r²SCAN+rVV10 on rev-vdW-DF2 geometries gives an ordered monolayer of the thiol C12H10S (R-SH → RS* + H*, R = biphenyl-4-yl, H* on a surface anion) on bare AlN(10-10) (3.24 molecules per nm², 1 per cell) (remark: not checked against measurements) an average reaction energy per adsorbate (uncoated surface and gas as reference, negative = favourable) of -3.96 eV.
rev-vdW-DF2 gives an ordered monolayer of the phosphonic acid C10H6F17O3P (R-PO(OH)2 → RPO3* + H2, R = 1H,1H,2H,2H-perfluorodecyl) on bare NiAl(110) surface (2.89 molecules per square nanometre, with 1 in the computational cell) (remark: not checked against measurements) an average reaction energy per adsorbate (uncoated surface and gas as reference, negative = favourable) of -2.83 eV, an area-normalized reaction energy with respect to the uncoated substrate and the vapor (negative values favorable) of -8.2 eV/nm² and a φ (uncoated substrate) of 4.92 eV.
rev-vdW-DF2 predicts that an ordered monolayer of the aminosilane C12H29NSi (O-H* + R-SiMe2(NMe2) → O-SiMe2R* + HNMe2, R = octyl) on hydroxylated alpha-phase Al2O3 (1-102) carrying terminal OH at 4.1 nm⁻² and bridging OH at 4.1 nm⁻² (2.74 molecules per square nanometre, with 2 in the computational cell) (remark: not checked against measurements) has an average reaction energy per adsorbate (uncoated surface and gas as reference, negative = favourable) of -1.27 eV and an area-normalized reaction energy with respect to the uncoated substrate and the vapor (negative values favorable) of -3.5 eV/nm².
rev-vdW-DF2 gives an ordered monolayer of the thiol C12H23F3S (R-SH → RS* + H*, R = 12,12,12-trifluorododecyl, H* on a surface anion) on clean (-111) surface of monoclinic ZrO2 (2.25 molecules per square nanometre, with 1 in the computational cell) (remark: not checked against measurements) an average reaction energy per adsorbate (uncoated surface and gas as reference, negative = favourable) of -2.43 eV and an area-normalized reaction energy with respect to the uncoated substrate and the vapor (negative values favorable) of -5.5 eV/nm².
r²SCAN+rVV10 on rev-vdW-DF2 geometries predicts that an ordered monolayer of the carboxylic acid C5H10O2 (R-COOH → RCOO* + ½ H2, R = butyl) on pristine Ir(111) (5.24 molecules per square nanometre, with 1 in the computational cell) (remark: not checked against measurements; a thicker slab probably binds a little more strongly) has an average reaction energy per adsorbate (uncoated surface and gas as reference, negative = favourable) of -1.20 eV.
r²SCAN+rVV10 on rev-vdW-DF2 geometries gives an ordered monolayer of the aminosilane C12H29NSi (O-H* + R-SiMe2(NMe2) → O-SiMe2R* + HNMe2, R = octyl) on OH-terminated 4H-SiC(0001), one OH per outermost Si atom (2.44 molecules per square nanometre, with 1 in the computational cell) (remark: not checked against measurements; on the hexagonally stacked one of this polytype's two terraces) an average reaction energy per adsorbate (uncoated surface and gas as reference, negative = favourable) of -0.64 eV.
BEEF-vdW on rev-vdW-DF2 geometries gives an ordered monolayer of the carboxylic acid C13H10O2 (R-COOH → RCOO* + ½ H2, R = biphenyl-4-yl) on pristine Rh(111) (4.6 molecules per square nanometre, with 2 in the computational cell) (remark: not checked against measurements) an average reaction energy per adsorbate (uncoated surface and gas as reference, negative = favourable) of -0.97 eV and a φ (uncoated substrate) of 5.36 eV.
BEEF-vdW on rev-vdW-DF2 geometries predicts that an ordered monolayer of the phosphonic acid C4H11O3P (R-PO(OH)2 → RPO3H* + ½ H2, R = butyl) on bare TiC(100) surface (3.57 molecules per square nanometre, with 1 in the computational cell) (remark: not checked against measurements) has an average reaction energy per adsorbate (uncoated surface and gas as reference, negative = favourable) of -1.57 eV and a φ (uncoated substrate) of 4.65 eV.
r²SCAN+rVV10 on rev-vdW-DF2 geometries predicts that an ordered monolayer of the thiol C7H8S (R-SH → RS* + ½ H2, R = benzyl) on bare Ag(111) (3.47 molecules per nm², 1 per cell) (remark: not checked against measurements; without the metal adatoms that real thiolates bind) has an average reaction energy per adsorbate (uncoated surface and gas as reference, negative = favourable) of -1.22 eV.
rev-vdW-DF2 gives an ordered monolayer of the sulfonic acid C4H10O3S (R-SO3H → RSO3* + H*, R = butyl, H* on a surface anion) on bare tetragonal SrTiO3(001), SrO-ended (4.95 molecules per square nanometre, with 3 in the computational cell) (remark: not checked against measurements) an average reaction energy per adsorbate (uncoated surface and gas as reference, negative = favourable) of -2.69 eV and an area-normalized reaction energy with respect to the uncoated substrate and the vapor (negative values favorable) of -13.3 eV/nm².
optB88-vdW on rev-vdW-DF2 geometries predicts that an ordered monolayer of the thiol C18H38S (R-SH → RS* + ½ H2, R = octadecyl) on pristine Co(0001) (3.81 molecules per square nanometre, with 1 in the computational cell) (remark: not checked against measurements) has an average reaction energy per adsorbate (uncoated surface and gas as reference, negative = favourable) of -3.70 eV.
BEEF-vdW on rev-vdW-DF2 geometries gives an ordered monolayer of the alcohol C8H18O (R-OH → RO* + H*, R = octyl, H* on a surface anion) on bare MgO(100) surface (4.55 molecules per square nanometre, with 2 in the computational cell) (remark: not checked against measurements; protons moved, so the layer isn't quite the equation's product) an average reaction energy per adsorbate (uncoated surface and gas as reference, negative = favourable) of -1.04 eV.
BEEF-vdW on rev-vdW-DF2 geometries predicts that an ordered monolayer of the phosphonic acid C6H2F5O3P (R-PO(OH)2 → RPO3H* + ½ H2, R = pentafluorophenyl) on pristine Al(111) (3.63 molecules per square nanometre, with 2 in the computational cell) (remark: not checked against measurements; a thicker slab binds a little more weakly) has an average reaction energy per adsorbate (uncoated surface and gas as reference, negative = favourable) of -2.57 eV.
optB88-vdW on rev-vdW-DF2 geometries gives an ordered monolayer of the carboxylic acid C13H10O2 (R-COOH → RCOO* + ½ H2, R = biphenyl-4-yl) on bare RuAl(110) (3.19 molecules per nm², 2 per cell) (remark: not checked against measurements; r2SCAN+rVV10's magnetism here may be an artefact) an average reaction energy per adsorbate (uncoated surface and gas as reference, negative = favourable) of -2.18 eV.
optB88-vdW on rev-vdW-DF2 geometries predicts that an ordered monolayer of the carboxylic acid C7H5F9O2 (R-COOH → RCOO* + ½ H2, R = 1H,1H,2H,2H-perfluorohexyl) on bare TiN(100) surface (2.8 molecules per square nanometre, with 1 in the computational cell) (remark: not checked against measurements) has an average reaction energy per adsorbate (uncoated surface and gas as reference, negative = favourable) of -2.97 eV.
r²SCAN+rVV10 on rev-vdW-DF2 geometries predicts that an ordered monolayer of the thiol C8H18S (R-SH → RS* + ½ H2, R = octyl) on bare Cu(110) (3.72 molecules per nm², 1 per cell) (remark: not checked against measurements; without the metal adatoms that real thiolates bind; a thicker slab binds a little more weakly) has an average reaction energy per adsorbate (uncoated surface and gas as reference, negative = favourable) of -2.27 eV.
BEEF-vdW on rev-vdW-DF2 geometries gives an ordered monolayer of the carboxylic acid C8H8O2 (R-COOH → RCOO* + H*, R = benzyl, H* on a surface anion) on bare GaN(10-10) surface (4.06 molecules per square nanometre, with 2 in the computational cell) (remark: not checked against measurements) an average reaction energy per adsorbate (uncoated surface and gas as reference, negative = favourable) of -3.17 eV.
rev-vdW-DF2 gives an ordered monolayer of the thiol C12H23F3S (R-SH → RS* + ½ H2, R = 12,12,12-trifluorododecyl) on pristine Ni(111) (3.21 molecules per square nanometre, with 1 in the computational cell) (remark: not checked against measurements) an average reaction energy per adsorbate (uncoated surface and gas as reference, negative = favourable) of -2.70 eV, an area-normalized reaction energy with respect to the uncoated substrate and the vapor (negative values favorable) of -8.7 eV/nm² and a φ (uncoated substrate) of 5.38 eV.
optB88-vdW on rev-vdW-DF2 geometries predicts that an ordered monolayer of the amine C4H11N (R-NH2 → RNH2*, R = butyl) on clean rutile TiO2(110) (5.23 molecules per square nanometre, with 2 in the computational cell) (remark: not checked against measurements; sensitive to the slab's thickness; not every molecule is bonded to the surface) has an average reaction energy per adsorbate (uncoated surface and gas as reference, negative = favourable) of -1.42 eV.
optB88-vdW on rev-vdW-DF2 geometries gives an ordered monolayer of the phosphonic acid C10H6F17O3P (R-PO(OH)2 → RPO3H* + H*, R = 1H,1H,2H,2H-perfluorodecyl, H* on a surface anion) on bare rutile GeO2(110) (2.8 molecules per nm², 1 per cell) (remark: not checked against measurements; sensitive to the slab's thickness) an average reaction energy per adsorbate (uncoated surface and gas as reference, negative = favourable) of -4.16 eV.
BEEF-vdW on rev-vdW-DF2 geometries gives an ordered monolayer of the phosphonic acid C12H11O3P (R-PO(OH)2 → RPO3H* + ½ H2, R = biphenyl-4-yl) on pristine Ta(110) (4.35 molecules per square nanometre, with 2 in the computational cell) (remark: not checked against measurements) an average reaction energy per adsorbate (uncoated surface and gas as reference, negative = favourable) of -3.04 eV and a φ (uncoated substrate) of 5.00 eV.
rev-vdW-DF2 predicts that an ordered monolayer of the phosphonic acid C6H2F5O3P (R-PO(OH)2 → RPO3H* + H*, R = pentafluorophenyl, H* on a surface anion) on uncoated wurtzite-phase ZnO (10-10) (2.39 molecules per square nanometre, with 2 in the computational cell) (remark: not checked against measurements; protons moved, so the layer isn't quite the equation's product) has an average reaction energy per adsorbate (uncoated surface and gas as reference, negative = favourable) of -3.57 eV and an area-normalized reaction energy with respect to the uncoated substrate and the vapor (negative values favorable) of -8.5 eV/nm².